When the aqueous cleavage of the Si-H bond of Si(SiH3)3-H (a cluster model of silicon) by OH⁻ with N(CH3)4⁺ (3 additional explicit water molecules, 1 M preassociated etchant, associative pathway) is calculated with ωB97M-V/SMD//B3LYP-D4 (remark: this method missed its lab check; in ωB97M-V/SMD it lies below a neighboring minimum, so is no barrier from that side), the Gibbs free energy change ΔG on going from the separated reactants to the second TS (Si–H scission) at 25 °C is 70.7 kJ mol⁻¹.

We ran ωB97M-V/SMD//B3LYP-D4 with 12 explicit outer waters on [Hg(H₂O)₆]²⁺ + C₃H₄N₂ ⇌ [Hg(C₃H₄N₂)(H₂O)₅]²⁺ + H₂O in water (ligand, in any protonation state: pyrazole) (remark: this method missed its lab check; the method's mean absolute error on like measurements is 1.8 log units) and found that its log10 of the stability constant at 25 °C is 4.6 and its standard Gibbs energy of reaction (Δ_rG°) at 25 °C is -26.3 kJ mol⁻¹.

We ran r²SCAN with half a core hole on an O atom (neighbours Zn at 1.99 Å (which has 4 O), In at 2.01 Å (5 O), In at 2.18 Å (6 O); 3.32 Å from the defect) at an O vacancy (charge 0; the missing O was bonded to 1 In and 3 Zn; nearest metals Zn at 1.6 Å, In at 1.7 Å, Zn at 1.8 Å, Zn at 2.8 Å and Zn at 3.3 Å) in amorphous InGaZnO4 (1 eV broadening, energy scale calibrated to ZnO's measured peak) (remark: such values missed their lab check; a learned potential made the glass; includes a lasting rearrangement of the glass) and found that its oxygen K-edge photoabsorption onset (defined by σ reaching 0.25 Mb) is 530.92 eV, its absorption-weighted mean photon energy ⟨E⟩ at the O K edge from 528 to 548 eV is 538.34 eV, its 1st peak energy in O K-XANES (of 4 peaks) is 532.8 eV, its O K-edge XAS peak position (peak 2 of 4) is 535.0 eV, its E_peak (O K-edge absorption, peak 3 of 4) is 537.2 eV and its O K-edge NEXAFS peak position (4th of 4) is 539.1 eV.

We ran DFT-PBEsol on co-substituted layered hexagonal AlN (no buckling allowed) with Mg at a cation fraction of 4.17% and O at an anion fraction of 4.17% (zero external stress, random alloy modelled by one Al₄₆Mg₂N₄₆O₂ SQS) (remark: not checked against measurements) and found that its lattice parameter a is 3.308 Å and its unit-cell dimension along the c axis is 4.154 Å.

When the reaction HfCp2Cl2 → Hf(C5H5)2Cl* + Cl* (HfCp2Cl2 = dichlorobis(cyclopentadienyl)hafnium) at a full inhibitor layer of acetic acid (bound by AcOH → C2H3O2* + ½ H2; 6.7 per nm²), less one molecule per cell, on clean copper (111) surface (1.48 nm² supercell) is calculated with optB88-vdW//r²SCAN+rVV10 (remark: not checked against measurements; a product has no bond to the surface, and might desorb; the inhibitors move aside, over an unknown barrier), the final-state energy with products adsorbed, relative to reactants at infinite separation is 0.67 eV.

We ran r²SCAN+rVV10 on a surface Si atom (bonded to H, 4 Ni and Si; 0.1 Å below the adsorbate-free surface's top heavy atom) beside intact adsorbed SiH3Cl on bare NiSi(010), in the setting Pnma, whose b is the shortest axis (coverage 0.89 per nm²) (remark: the thin slab distorts; the surface is metastable, as it has a lower form; partly dissociated, with a bond stretched by over 18%; at best metastable, as a reacted form is lower) and found that its Si–H bond length is 1.68 Å, its length of the shortest silicon–nickel bond is 2.26 Å, its largest bonded Si–Ni distance is 2.37 Å and its r(Si-Si) is 2.45 Å.

When one impact of a neutral 25 eV Ar atom on Si(100)-(2×1):F with one F per dimer Si atom (incident along the normal, on a line that passes 1.28 Å from F 1.5 Å above the top and 1.26 Å from Si at the top, slab at 0 K) is calculated with RPBE on r²SCAN geometries (remark: not checked against measurements; one trajectory, not a mean), the net impact-induced energy change after slab relaxation, counting departed species at rest and taking the unimpacted slab plus free projectile as zero is 1.95 eV.

When the reaction O-[C4H12NSi]* + HfI4 → O-HfI3* + [C4H12NSi]I at a full inhibitor layer of bis(dimethylamino)dimethylsilane (bound by SiMe2(NMe2)2 + H* → SiC4H12N* + C2H7N; 2.1 per nm²) on amorphous SiO2 with 4.1 OH per nm² (1.45 nm² cell, gas at 10 Pa) is calculated with transition-state theory on HSE06-D3(BJ)//r²SCAN+rVV10 (remark: not checked against measurements; one patch of a glass that a learned potential made; the slab has a lower form; with estimated vibrations), the decadic logarithm of the rate coefficient in s⁻¹ for reaction out of the adsorbed state at 250 °C is -3.5.

When CH₃CHO* → CH₂CHO* + H* on Mo(110) is calculated with harmonic transition-state theory on rev-vdW-DF2 (remark: this method missed its lab check on barriers), the log10(k_f/s⁻¹) at 200 °C is 10.4, the log10(k_f/s⁻¹) at 300 °C is 10.7, the log10(k_f/s⁻¹) at 400 °C is 11.0, the log10 of the reverse rate constant in s⁻¹ at 300 °C, per site at unit coverages is 5.8 and the log10 of the reactive uptake coefficient per gas-surface collision at T = 300 °C is 0.0.

When surface-bound AlH(hfacac) on Ru(0001) (hfac: hexafluoroacetylacetonate) is calculated with rev-vdW-DF2, the max. O-C bond length (adsorbate) is 1.44 Å, the r_max(C–C), adsorbate-internal bonds is 1.52 Å and the max. C-F bond length (adsorbate) is 1.37 Å.

When the reaction CH2N* → HCN* + H* on Si-terminated NiSi2(111) is calculated with harmonic transition-state theory on RPBE//rev-vdW-DF2 (remark: the barrier may be too low, as DFT didn't follow the whole path), the log10(k_f/s⁻¹) at 200 °C is 0.3, the log10(k_f/s⁻¹) at 300 °C is 2.6, the log10(k_f/s⁻¹) at 400 °C is 4.2 and the log10 of the reverse rate constant in s⁻¹ at 300 °C, per site at unit coverages is 7.9.

When CH3NC(CH3)NCH2 adsorbed on Al-terminated RuAl(100) is calculated with r²SCAN+rVV10//rev-vdW-DF2 (remark: the same calculation in rev-vdW-DF2 missed its lab check), the adsorption energy E_ads (negative = bound) is -3.46 eV and the ΔE_form with CH₄, NH₃ and H₂ gases as the energy reference is 3.46 eV.

When the gas-phase ion-pair formation e⁻ + CH2=C=CH2 → CH2C≡CH⁺ + H⁻ + e⁻ (parent molecule: allene) is calculated with B2GP-PLYP-D3(BJ)//ωB97X-D3(BJ) (remark: not checked against measurements), the thermochemical threshold at 0 K is 11.85 eV.

When P_Al in α-Al₂O₃ [#167] (net spin moment: 0 μB for charge +2, 1 μB for charge +1) is calculated with HISS + one-dimensional multiphonon theory with HSE06 coupling (remark: one charge is never the lowest (negative U); from an extrapolated curve; near or past the s-wave limit, so it only shows fast capture; such values missed their lab check badly, and real capture can be far faster), the electron capture cross section by direct multiphonon emission at room temperature for the defect in charge state +2 is 1.9e-12 cm².

When SiHCl2 adsorbed on Ir(111) is calculated with rev-vdW-DF2 (remark: this method missed its lab check), the ΔE_form with HCl, SiH₄ and H₂ gases as the energy reference is -3.33 eV.

We ran PBEsol ΔSCF on HSE06+D3(BJ) geometries on the mean line of the regular Mo atoms inside the monolayer MoS2 in a stack of a-Al₂O₃/1L-MoS₂ heterostructure (remark: one small model of the interface) and found that its core-level Mo 3d5/2 binding energy (from the valence band maximum of monolayer MoS2, calibrated to one measured line) is 228.49 eV.

We ran r²SCAN on r²SCAN+rVV10 geometries on a freestanding HfO₂ membrane with (111) faces and 3 cation layers, derived from the polar oIII polymorph (Pca2_1) (polarization along c, 1 F⁻ adsorbed on the positive surface and 1 O replaced by F on the negative surface per 45 Å² cell) (remark: not checked against measurements) and found that its surface energy per unit area (mean of both faces, relative to the crystal and free HF and H2O at 0 K) is 0.9 J/m², its ΔE vs. bulk m-phase (P21/c) and free HF and H₂O at 0 K is 475.7 meV per cation, its total energy of the corresponding bulk phase relative to the bulk m-phase (P21/c) is 61.7 meV per cation, its total-energy change from the pristine slab per charge pair introduced at the surfaces, with HF as reactant and H₂O as product (negative = exothermic) is -3.035 eV and its vacuum level step across the film (positive-polarization side minus negative-polarization side) is 0.55 eV.

When an O atom (bonded to 3 Ga; 2.86 Å from the defect) at an O vacancy (charge 0; the missing O was bonded to 3 Ga; nearest metals Ga at 1.5 Å, Ga at 1.7 Å, Ga at 2.2 Å, Ga at 3.3 Å and Ga at 3.5 Å) in amorphous Ga₂O₃ is calculated with LAK on r²SCAN geometries (remark: such values missed their lab check; a learned potential made the glass), the NQCC C_Q for ¹⁷O is 4.82 MHz.

We ran rev-vdW-DF2 on CH₃NCH* on N/Ti-terminated TiN(100) (remark: this method missed its lab check) and found that its ΔE_form with CH₄, NH₃ and H₂ gases as the energy reference is 2.51 eV.

When F on O's site in a stack of monoclinic HfO2(010) between TiN(001) electrodes (4.4 Å from the electrode's outer plane at interface 1, in the monoclinic HfO2, at a site bonded to 3 Hf, 9.4×10¹³ per cm²) is calculated with LAK (remark: one site in one model; includes another atom's leaving its site; includes a wider rearrangement of the stack; not checked against measurements), the E_f at the electrode's E_F (F₂ and O₂ molecule references) is -2.16 eV.

We ran PBE0-D3(BJ) on gaseous [Y(NHtBu)3]2 and found that its shortest Y–N bond distance between the central atom and a ligand is 2.164 Å, its longest center-to-ligand Y-N distance is 2.373 Å, its IAO net atomic charge on the central yttrium atom is 1.24 e, its net Bader charge on the Y center is 2.12 e and its intramolecular distance between the two central atoms is 3.535 Å.

We ran r²SCAN+rVV10 on a free-standing (0001) film of 4 cation layers cut from layered hexagonal (P63/mmc) AlN (indexed on a 3.3 × 3.3 × 4.1 Å cell, bare) (remark: not checked against measurements; the k-mesh can miss a band edge) and found that its average ionization potential of the two surfaces is 5.82 eV, its E_vac − E_CBM averaged over both faces is 1.70 eV and its computed bandgap energy (counting any surface states) is 4.1 eV.

We ran rev-vdW-DF2 on gaseous Zr(mmp)2(OtBu)2 (from the crystal with space group P212121, 4 formula units per primitive cell, an ordered model of a disordered crystal) and found that its total dipole moment μ_tot is 2.26 D and its ⟨Zr–O⟩ is 2.142 Å.

We ran binary-encounter-Bethe (BEB) theory on Hartree-Fock orbitals with an ωB97M-V threshold on gaseous PdI2 (name: palladium diiodide) (remark: not checked against measurements; Hartree-Fock's electronic state may differ from DFT's) and found that its maximum total electron ionization cross section σ_max is 15.2 Å² and its electron impact energy at maximum σ_ion is 62 eV.

When the elementary step SiHN(CH₃)₂* → N(CH₃)₂* + SiH* over silicon-terminated ZrSi₂(021) indexed with c < a < b is calculated with optB88-vdW//rev-vdW-DF2 (remark: the same calculation in rev-vdW-DF2 missed its lab check), the activation energy from the adsorbed reactant is 0.34 eV.

We ran ωB97X-D3(BJ) on the product complex of the gas-phase protolysis Ir(C2H4)2Cp + N2H4 → Ir(NH2NH)(C2H4)2 + CpH (in the singlet electronic state) and found that its entropy difference ΔS vs. free reactants (298 K, 1 bar) is -198.8 J/(mol K) and its Hirshfeld partial charge summed over the first reactant's atoms is -0.12 e.

When a neutral O atom on N's site in clean GaN(0001̄)-(2×2) with Ga adatoms (1.05 nm² surface cell) is calculated with r²SCAN+rVV10 (remark: this method missed its lab check; includes a rearrangement of the surface; the polar slab has an unscreened field; the reference has a trapped carrier, so it depends on that one's depth), the segregation energy from the fifth atomic layer to the top atomic layer (a site that bears an adatom) (negative if favourable) is -0.66 eV and the energy of segregation to atomic layer 3 from atomic layer 5 (negative values favor segregation) is -0.33 eV.

We ran r²SCAN+rVV10 on a free monolayer of WS2 (remark: a thin slab's edges, which may be those of its other face) and found that its valence band maximum relative to vacuum is -5.95 eV and its CBM energy relative to vacuum is -3.98 eV.

We ran r²SCAN+rVV10//rev-vdW-DF2 on CH₂CNCH* dissociation to CHCNCH* + H* on the IrAl(110) surface exposing both Al and Ir (remark: the same calculation in rev-vdW-DF2 missed its lab check) and found that its activation energy from the adsorbed reactant is 0.42 eV.

When F_O in amorphous In-Zn oxide (In:Zn = 1:2) (charge +1, as a fluoride ion, with F bonded to Zn at 2.01 Å, Zn at 2.04 Å, In at 2.12 Å) is calculated with DFT-r2SCAN (remark: a learned potential made the glass), the highest harmonic LVM wavenumber of the defect in a rigid host is 419 1/cm and the net atomic charge of that F from Bader analysis is -0.78 e.

When the intermediate minimum on the reaction profile for Si–N scission by OH⁻ in the water-solvated SiCN model cluster Si(CH₃)(OH)₂-NHSiH₃ (3 further explicit waters, etchant at 1 mol/L, associative path; at this point: adduct) is calculated with B3LYP-D4/C-PCM, the Si–N_LG distance (LG: leaving group) is 1.778 Å.

When an O atom (bonded to C, and to Al of the surface; one of 2 alike) of intact adsorbed CO2 on clean NiAl(110) (1.08 nm⁻² coverage) is calculated with RPBE ΔSCF on r²SCAN+rVV10 geometries (remark: not checked against measurements; at best metastable, as a reacted form is lower), the O 1s core-electron binding energy shift (ΔCEBE) relative to O bound to C in an isolated CO₂ molecule once the adsorbate-free substrate's work function is added is -5.57 eV.